Simulation summary

## NbIr2 in C2/m
DFT (LDA) results
E_form: -0.43 eV/atom

## C7H5N in Pc
MVS results
calculated lowest direct bandgap: 3.977 eV

## Au3Y4Zn in P4/mmm, #123
DFT-PBEsol results
remark: without LO-TO splitting
maximum zone-center phonon frequency (no LO-TO splitting): 176 cm⁻¹

## Pb7S6Se2Sn in P2/m, #10
hybrid DFT (HSE06) results
cell volume per atom: 27.0 Å³/atom